Calculated properties

FeUO4 (space group Pca21) / r²SCAN+U / largest local moment 3.42 Bohr magnetons / Js 0.00 T / min(E_non-FM) − EFM -3 meV per magnetic atom
MnPtO4 (space group I41md) / r2SCAN / largest local moment 2.40 Bohr magnetons / Js 0.00 T / min(E_non-FM) − EFM -30 meV per magnetic atom
Mn5Co6Si (space group Immm) / r2SCAN / largest local moment 3.08 Bohr magnetons / Js 1.81 T / absolute value of the spin polarization at EF 100 % / min(E_non-FM) − EFM 60 meV per magnetic atom
BiFe(BO3)2 (space group R-3) / r²SCAN+U / largest local moment 4.07 Bohr magnetons / Js 0.00 T / min(E_non-FM) − EFM -9 meV per magnetic atom